DFT results

conversion of surface-bound cyclo[CH(O)CHCHCHCH] to cyclo[CCHCH(O)CHCH] by O adatoms, with OH* as co-product, on Mo(321)
functional: RPBE//rev-vdW-DF2
ETS − EIS, with the reactants adsorbed separately as the initial state: 1.56 eV

conversion of surface-bound cyclo[C(CH2CH)CH(O)CHCHCHCH] to cyclo[C(CHCH)CH(O)CHCHCHCH] by O adatoms, with OH* as co-product, on Ru(10-11)
functional: rev-vdW-DF2
remark: this method missed its lab check
ETS − EIS, with the reactants adsorbed separately as the initial state: 1.36 eV